Relaxed structures from a DFT study of these cases:
- interstitial N in PtAl2 (Fm-3m)
- interstitial N next to a vacancy of Al in PtAl2 (Fm-3m)
- off-center N on Pt's site in PtAl2 (Fm-3m)
- N at a vacancy of Pt near Pt on Al's site in PtAl2 (Fm-3m)

They can include metastable forms and reference structures, such as a clean host or a free molecule. Learned potentials proposed many of the starting structures, and made any amorphous part.

A periodic cell (Al128NPt63), relaxed in r2SCAN:
192
Lattice="0 11.8118 11.8118 11.8118 0 11.8118 11.8118 11.8118 0" pbc="T T T"
Al 1.359 1.479 1.359
Al 4.431 4.432 1.473
Al 7.388 7.387 1.475
Al 10.258 10.214 1.554
Pt 2.867 0.034 2.867
Pt 11.812 14.756 2.948
Pt 5.897 2.946 2.956
Pt 2.95 5.897 2.95
Pt 8.852 5.894 2.959
Pt 5.914 8.873 2.958
Al 4.405 1.452 4.405
Al 1.473 4.432 4.431
Al 4.43 4.432 4.43
Al 7.376 4.425 4.436
Al 4.427 7.385 4.427
Al 7.385 7.39 4.427
Al 10.337 7.387 4.424
Al 10.342 10.347 4.442
Al 13.282 10.347 4.442
Al 7.416 10.379 4.396
Al 10.348 13.29 4.426
Al 13.276 13.29 4.426
Pt 5.906 0.002 5.906
Pt 2.956 2.946 5.897
Pt 8.856 2.946 5.915
Pt 5.906 5.914 5.906
Pt 11.812 5.913 5.903
Pt 2.958 8.873 5.914
Pt 8.854 8.873 5.898
Pt 14.77 8.873 5.898
Pt 5.906 11.813 5.906
Pt 11.812 11.812 5.915
Al 7.407 1.452 7.407
Al 4.436 4.425 7.376
Al 7.382 4.432 7.382
Al 10.339 4.432 7.381
Al 1.475 7.387 7.388
Al 4.427 7.39 7.385
Al 7.385 7.385 7.385
Al 10.328 7.385 7.377
Al 13.295 7.385 7.377
Al 7.377 10.342 7.377
Al 10.332 10.336 7.385
Al 13.291 10.336 7.385
Al 16.246 10.342 7.377
Al 4.396 10.379 7.416
Al 7.377 13.286 7.377
Al 10.332 13.288 7.382
Al 13.291 13.288 7.382
Al 16.246 13.286 7.377
Al 10.335 16.239 7.376
Al 13.289 16.239 7.376
Pt 8.945 0.034 8.945
Pt 5.915 2.946 8.856
Pt 2.959 5.894 8.852
Pt 8.861 5.897 8.861
Pt 5.898 8.873 8.854
Pt 11.812 8.858 8.854
Pt 17.725 8.873 8.854
Pt 8.86 11.815 8.86
Pt 14.764 11.815 8.86
Pt 11.812 14.76 8.854
Pt 8.852 17.706 8.852
Pt 11.812 20.676 8.877
Al 7.381 4.432 10.339
Al 10.341 4.433 10.341
Al 13.283 4.433 10.341
Al 4.424 7.387 10.337
Al 7.377 7.385 10.328
Al 10.331 7.385 10.331
Al 13.292 7.385 10.331
Al 16.247 7.385 10.328
Al 1.554 10.214 10.258
Al 4.442 10.347 10.342
Al 7.385 10.336 10.332
Al 10.334 10.332 10.334
Al 13.29 10.332 10.334
Al 16.238 10.336 10.332
Al 19.181 10.347 10.342
Al 4.426 13.29 10.348
Al 7.382 13.288 10.332
Al 10.336 13.285 10.336
Al 13.288 13.285 10.336
Al 16.242 13.288 10.332
Al 19.198 13.29 10.348
Al 7.376 16.239 10.335
Al 10.329 16.227 10.329
Al 13.295 16.227 10.329
Al 16.247 16.239 10.335
Al 10.336 19.149 10.336
Al 13.287 19.149 10.336
Al 10.453 1.479 10.453
N 11.812 0.954 11.812
Pt 5.903 5.913 11.812
Pt 11.812 5.922 11.812
Pt 17.72 5.913 11.812
Pt 8.854 8.858 11.812
Pt 14.769 8.858 11.812
Pt 5.915 11.812 11.812
Pt 11.812 11.804 11.812
Pt 17.708 11.812 11.812
Pt 2.948 14.756 11.812
Pt 8.854 14.76 11.812
Pt 14.769 14.76 11.812
Pt 20.675 14.756 11.812
Pt 11.812 17.692 11.812
Pt 8.877 20.676 11.812
Pt 14.746 20.676 11.812
Al 22.265 13.291 13.171
Al 10.341 4.433 13.283
Al 13.283 4.433 13.283
Al 7.377 7.385 13.295
Al 10.331 7.385 13.292
Al 13.292 7.385 13.292
Al 16.247 7.385 13.295
Al 4.442 10.347 13.282
Al 7.385 10.336 13.291
Al 10.334 10.332 13.29
Al 13.29 10.332 13.29
Al 16.238 10.336 13.291
Al 19.181 10.347 13.282
Al 4.426 13.29 13.276
Al 7.382 13.288 13.291
Al 10.336 13.285 13.288
Al 13.288 13.285 13.288
Al 16.242 13.288 13.291
Al 19.198 13.29 13.276
Al 7.376 16.239 13.289
Al 10.329 16.227 13.295
Al 13.295 16.227 13.295
Al 16.247 16.239 13.289
Al 19.193 16.244 13.284
Al 10.336 19.149 13.287
Al 13.287 19.149 13.287
Al 16.235 19.199 13.287
Al 13.366 22.026 13.366
Pt 20.757 11.845 14.678
Pt 11.812 20.676 14.746
Pt 5.898 8.873 14.77
Pt 11.812 8.858 14.769
Pt 8.86 11.815 14.764
Pt 14.764 11.815 14.764
Pt 11.812 14.76 14.769
Pt 17.727 14.758 14.768
Pt 14.771 17.706 14.771
Pt 20.673 17.709 14.762
Al 10.328 7.385 16.247
Al 13.295 7.385 16.247
Al 7.377 10.342 16.246
Al 10.332 10.336 16.238
Al 13.291 10.336 16.238
Al 16.246 10.342 16.246
Al 7.377 13.286 16.246
Al 10.332 13.288 16.242
Al 13.291 13.288 16.242
Al 16.246 13.286 16.246
Al 19.218 13.264 16.217
Al 10.335 16.239 16.247
Al 13.289 16.239 16.247
Al 16.248 16.236 16.248
Al 19.194 16.244 16.241
Al 22.151 16.244 16.243
Al 13.287 19.199 16.235
Al 16.239 19.202 16.239
Al 19.196 19.197 16.239
Al 16.207 22.191 16.207
Pt 11.812 5.913 17.72
Pt 8.854 8.873 17.725
Pt 11.812 11.812 17.708
Pt 14.768 14.758 17.727
Pt 20.668 14.758 17.709
Pt 17.718 17.725 17.718
Al 10.342 10.347 19.181
Al 13.282 10.347 19.181
Al 10.348 13.29 19.198
Al 13.276 13.29 19.198
Al 16.217 13.264 19.218
Al 13.284 16.244 19.193
Al 16.241 16.244 19.194
Al 19.187 16.236 19.187
Al 16.239 19.197 19.196
Al 19.197 19.202 19.197
Al 22.148 19.199 19.2
Al 19.228 22.191 19.228
Pt 11.812 14.756 20.675
Pt 17.709 14.758 20.668
Pt 14.762 17.709 20.673
Pt 14.678 11.845 20.757
Al 19.2 19.199 22.148
Al 22.069 22.026 22.069
Al 16.243 16.244 22.151
Al 13.171 13.291 22.265

A periodic cell (Al128NPt63), relaxed in r2SCAN:
192
Lattice="0 11.8118 11.8118 11.8118 0 11.8118 11.8118 11.8118 0" pbc="T T T"
Pt 2.955 2.955 0.015
Al 10.491 10.491 1.163
Al 4.436 4.436 1.487
Al 7.375 7.375 1.482
Al 1.614 1.614 1.614
Pt 11.77 8.951 2.86
Pt 8.951 11.77 2.86
Pt 2.955 0.015 2.955
Pt 0.015 2.955 2.955
Pt 5.926 2.967 2.967
Pt 2.967 5.926 2.967
Pt 8.871 5.918 2.957
Pt 5.918 8.871 2.957
Al 4.436 1.487 4.436
Al 1.487 4.436 4.436
Al 4.44 4.44 4.44
Al 7.396 4.442 4.442
Al 4.442 7.396 4.442
Al 7.39 7.39 4.432
Al 10.361 7.409 4.407
Al 10.345 10.345 4.435
Al 7.409 10.361 4.407
Al 13.276 10.347 4.455
Al 10.347 13.276 4.455
Al 13.298 13.298 4.478
Pt 2.967 2.967 5.926
Pt 8.871 2.957 5.918
Pt 5.916 5.916 5.916
Pt 2.957 8.871 5.918
Pt 8.865 8.865 5.902
Pt 11.815 11.815 5.923
Al 7.375 1.482 7.375
Al 4.442 4.442 7.396
Al 7.39 4.432 7.39
Al 10.361 4.407 7.409
Al 1.482 7.375 7.375
Al 4.432 7.39 7.39
Al 7.389 7.389 7.389
Al 10.338 7.377 7.377
Al 13.278 7.378 7.378
Al 7.377 10.338 7.377
Al 10.336 10.336 7.386
Al 13.29 10.33 7.389
Al 16.234 10.324 7.372
Al 4.407 10.361 7.409
Al 7.378 13.278 7.378
Al 10.33 13.29 7.389
Al 13.295 13.295 7.393
Al 16.251 13.29 7.389
Al 10.324 16.234 7.372
Al 13.29 16.251 7.389
Pt 5.918 2.957 8.871
Pt 2.957 5.918 8.871
Pt 8.865 5.902 8.865
Pt 5.902 8.865 8.865
Pt 11.808 8.862 8.862
Pt 8.862 11.808 8.862
Pt 14.769 11.809 8.857
Pt 11.809 14.769 8.857
Pt 11.77 2.86 8.951
Pt 2.86 11.77 8.951
Al 10.345 4.435 10.345
Al 13.276 4.455 10.347
Al 7.377 7.377 10.338
Al 10.336 7.386 10.336
Al 13.29 7.389 10.33
Al 16.234 7.372 10.324
Al 4.435 10.345 10.345
Al 7.386 10.336 10.336
Al 10.339 10.339 10.339
Al 13.289 10.337 10.337
Al 16.236 10.327 10.327
Al 19.159 10.337 10.337
Al 4.455 13.276 10.347
Al 7.389 13.29 10.33
Al 10.337 13.289 10.337
Al 13.291 13.291 10.334
Al 16.24 13.292 10.334
Al 19.207 13.268 10.328
Al 7.372 16.234 10.324
Al 10.327 16.236 10.327
Al 13.292 16.24 10.334
Al 16.247 16.247 10.343
Al 10.337 19.159 10.337
Al 13.268 19.207 10.328
Al 7.409 4.407 10.361
Al 4.407 7.409 10.361
Al 10.491 1.163 10.491
Al 1.163 10.491 10.491
Pt 8.951 2.86 11.77
Pt 11.815 5.923 11.815
Pt 8.862 8.862 11.808
Pt 14.769 8.857 11.809
Pt 2.86 8.951 11.77
Pt 5.923 11.815 11.815
Pt 11.818 11.818 11.818
Pt 17.695 11.811 11.811
Pt 8.857 14.769 11.809
Pt 14.766 14.766 11.812
Pt 11.811 17.695 11.811
Pt 17.716 17.716 11.815
Al 19.233 16.199 13.238
Al 16.199 19.233 13.238
Al 10.347 4.455 13.276
Al 13.298 4.478 13.298
Al 7.378 7.378 13.278
Al 10.33 7.389 13.29
Al 13.295 7.393 13.295
Al 16.251 7.389 13.29
Al 4.455 10.347 13.276
Al 7.389 10.33 13.29
Al 10.337 10.337 13.289
Al 13.291 10.334 13.291
Al 16.24 10.334 13.292
Al 19.207 10.328 13.268
Al 4.478 13.298 13.298
Al 7.393 13.295 13.295
Al 10.334 13.291 13.291
Al 13.292 13.292 13.292
Al 16.236 13.291 13.291
Al 19.193 13.26 13.26
Al 10.334 16.24 13.292
Al 13.291 16.236 13.291
Al 16.247 16.247 13.297
Al 7.389 16.251 13.29
Al 10.328 19.207 13.268
Al 13.26 19.193 13.26
Al 22.088 13.419 13.419
Al 13.419 22.088 13.419
Pt 17.744 14.746 14.746
Pt 14.746 17.744 14.746
Pt 20.661 17.709 14.749
Pt 17.709 20.661 14.749
Pt 11.809 8.857 14.769
Pt 8.857 11.809 14.769
Pt 14.766 11.812 14.766
Pt 11.812 14.766 14.766
Al 10.324 7.372 16.234
Al 7.372 10.324 16.234
Al 10.327 10.327 16.236
Al 13.292 10.334 16.24
Al 16.247 10.343 16.247
Al 19.233 13.238 16.199
Al 10.334 13.292 16.24
Al 13.291 13.291 16.236
Al 16.247 13.297 16.247
Al 10.343 16.247 16.247
Al 13.297 16.247 16.247
Al 16.22 16.22 16.22
Al 19.195 16.226 16.226
Al 22.143 16.236 16.236
Al 13.238 19.233 16.199
Al 16.226 19.195 16.226
Al 19.184 19.184 16.236
Al 16.236 22.143 16.236
Al 13.29 7.389 16.251
Al 7.389 13.29 16.251
Pt 11.811 11.811 17.695
Pt 17.716 11.815 17.716
Pt 14.746 14.746 17.744
Pt 20.661 14.749 17.709
Pt 11.815 17.716 17.716
Pt 17.696 17.696 17.696
Pt 23.62 17.713 17.713
Pt 14.749 20.661 17.709
Pt 20.662 20.662 17.718
Pt 17.713 23.62 17.713
Al 10.337 10.337 19.159
Al 13.268 10.328 19.207
Al 16.199 13.238 19.233
Al 10.328 13.268 19.207
Al 13.26 13.26 19.193
Al 13.238 16.199 19.233
Al 16.226 16.226 19.195
Al 19.184 16.236 19.184
Al 16.236 19.184 19.184
Al 19.176 19.176 19.176
Al 22.138 19.183 19.183
Al 19.183 22.138 19.183
Pt 17.709 14.749 20.661
Pt 14.749 17.709 20.661
Pt 20.662 17.718 20.662
Pt 17.718 20.662 20.662
Pt 23.613 20.659 20.659
Pt 20.659 23.613 20.659
Al 22.025 22.025 22.025
Al 13.419 13.419 22.088
Al 16.236 16.236 22.143
Al 19.183 19.183 22.138
N 23.146 23.146 23.146
Pt 17.713 17.713 23.62
Pt 20.659 20.659 23.613

A periodic cell (Al127NPt64), relaxed in r2SCAN:
192
Lattice="0 11.8118 11.8118 11.8118 0 11.8118 11.8118 11.8118 0" pbc="T T T"
Pt 5.917 5.914 0.003
Pt 1.267 1.368 1.267
Al 10.408 10.28 1.307
Al 4.457 4.458 1.489
Al 7.374 7.37 1.504
Pt 8.99 11.808 2.817
Pt 5.886 2.938 2.956
Pt 2.955 5.901 2.955
Pt 8.871 5.912 2.964
Pt 5.917 8.875 2.966
Al 4.409 1.442 4.409
Al 4.44 4.433 4.44
Al 7.383 4.424 4.43
Al 4.434 7.384 4.434
Al 7.39 7.386 4.438
Al 10.364 7.403 4.412
Al 13.28 10.344 4.426
Al 7.428 10.382 4.384
Al 10.359 10.355 4.402
Al 10.339 13.286 4.424
Al 13.275 13.284 4.398
Al 1.489 4.458 4.457
Pt 5.908 0.006 5.908
Pt 2.956 2.938 5.886
Pt 8.864 2.946 5.918
Pt 0.003 5.914 5.917
Pt 5.917 5.908 5.917
Pt 11.812 5.903 5.91
Pt 2.966 8.875 5.917
Pt 8.87 8.882 5.88
Pt 5.905 11.807 5.905
Pt 11.811 11.819 5.909
Al 7.414 1.447 7.414
Al 4.43 4.424 7.383
Al 7.394 4.426 7.394
Al 10.363 4.407 7.411
Al 1.504 7.37 7.374
Al 4.438 7.386 7.39
Al 7.392 7.401 7.392
Al 10.327 7.384 7.376
Al 13.286 7.387 7.374
Al 7.378 10.332 7.378
Al 10.336 10.34 7.378
Al 13.288 10.341 7.38
Al 16.238 10.344 7.369
Al 4.384 10.382 7.428
Al 7.375 13.276 7.375
Al 10.331 13.288 7.382
Al 13.291 13.289 7.379
Al 16.248 13.291 7.383
Al 10.328 16.229 7.37
Al 13.303 16.24 7.385
Pt 14.765 5.914 8.85
Pt 5.918 2.946 8.864
Pt 2.964 5.912 8.871
Pt 8.869 5.899 8.869
Pt 5.88 8.882 8.87
Pt 11.812 8.864 8.854
Pt 8.861 11.81 8.861
Pt 14.762 11.814 8.859
Pt 11.815 14.767 8.851
Pt 2.817 11.808 8.99
Al 10.271 1.564 10.271
Al 13.297 4.466 10.338
Al 7.376 7.384 10.327
Al 10.334 7.391 10.334
Al 13.293 7.395 10.332
Al 16.242 7.384 10.331
Al 7.378 10.34 10.336
Al 10.334 10.336 10.334
Al 13.29 10.337 10.335
Al 16.239 10.337 10.329
Al 19.186 10.329 10.337
Al 4.424 13.286 10.339
Al 7.382 13.288 10.331
Al 10.333 13.295 10.333
Al 13.29 13.294 10.334
Al 16.24 13.289 10.334
Al 19.19 13.278 10.349
Al 7.37 16.229 10.328
Al 10.327 16.233 10.327
Al 13.294 16.239 10.333
Al 16.252 16.238 10.337
Al 10.325 19.158 10.325
Al 13.285 19.189 10.34
Al 7.411 4.407 10.363
Al 10.356 4.451 10.356
Al 4.412 7.403 10.364
Al 1.307 10.28 10.408
Al 4.402 10.355 10.359
N 11.69 22.545 11.69
Pt 14.83 3.029 11.807
Pt 5.91 5.903 11.812
Pt 11.818 5.926 11.818
Pt 8.854 8.864 11.812
Pt 14.773 8.862 11.815
Pt 5.909 11.819 11.811
Pt 11.811 11.818 11.811
Pt 17.71 11.809 11.812
Pt 20.727 14.723 11.845
Pt 8.851 14.767 11.815
Pt 14.769 14.765 11.815
Pt 11.808 17.705 11.808
Pt 14.726 20.724 11.834
Al 13.089 22.357 13.089
Al 13.283 4.415 13.283
Al 10.338 4.466 13.297
Al 7.374 7.387 13.286
Al 10.332 7.395 13.293
Al 13.296 7.391 13.296
Al 16.248 7.392 13.297
Al 4.426 10.344 13.28
Al 7.38 10.341 13.288
Al 10.335 10.337 13.29
Al 13.288 10.336 13.288
Al 16.244 10.338 13.295
Al 19.207 10.335 13.274
Al 4.398 13.284 13.275
Al 7.379 13.289 13.291
Al 10.334 13.294 13.29
Al 13.29 13.294 13.29
Al 16.241 13.286 13.288
Al 19.206 13.273 13.279
Al 22.338 13.312 13.258
Al 7.385 16.24 13.303
Al 10.333 16.239 13.294
Al 13.289 16.241 13.289
Al 16.247 16.241 13.296
Al 19.206 16.227 13.278
Al 10.34 19.189 13.285
Al 13.274 19.209 13.274
Al 16.23 19.205 13.275
Pt 11.834 20.724 14.726
Pt 14.731 23.61 14.731
Pt 11.807 3.029 14.83
Pt 8.85 5.914 14.765
Pt 11.815 8.862 14.773
Pt 8.859 11.814 14.762
Pt 14.76 11.814 14.76
Pt 17.729 14.745 14.763
Pt 11.815 14.765 14.769
Pt 14.755 17.731 14.755
Pt 17.701 20.681 14.763
Al 10.331 7.384 16.242
Al 13.297 7.392 16.248
Al 7.369 10.344 16.238
Al 10.329 10.337 16.239
Al 13.295 10.338 16.244
Al 16.244 10.345 16.244
Al 19.234 13.236 16.194
Al 7.383 13.291 16.248
Al 10.334 13.289 16.24
Al 13.288 13.286 16.241
Al 16.245 13.284 16.245
Al 13.296 16.241 16.247
Al 16.229 16.229 16.229
Al 19.192 16.233 16.232
Al 13.275 19.205 16.23
Al 16.234 19.196 16.234
Al 19.179 19.196 16.24
Al 16.211 22.185 16.211
Al 10.337 16.238 16.252
Al 22.145 16.252 16.251
Pt 11.812 11.809 17.71
Pt 14.763 14.745 17.729
Pt 20.659 14.745 17.7
Pt 17.704 17.704 17.704
Pt 14.763 20.681 17.701
Pt 20.654 20.678 17.712
Al 10.337 10.329 19.186
Al 13.274 10.335 19.207
Al 16.194 13.236 19.234
Al 10.349 13.278 19.19
Al 13.279 13.273 19.206
Al 13.278 16.227 19.206
Al 16.232 16.233 19.192
Al 19.183 16.23 19.183
Al 16.24 19.196 19.179
Al 19.179 19.185 19.179
Al 22.11 19.175 19.175
Al 19.211 22.166 19.211
Pt 23.609 20.628 20.624
Pt 11.845 14.723 20.727
Pt 17.7 14.745 20.659
Pt 20.656 17.701 20.656
Pt 17.712 20.678 20.654
Pt 20.739 23.597 20.739
Al 16.251 16.252 22.145
Al 19.175 19.175 22.11
Al 22.181 22.063 22.181
Al 13.258 13.312 22.338
Pt 20.624 20.628 23.609
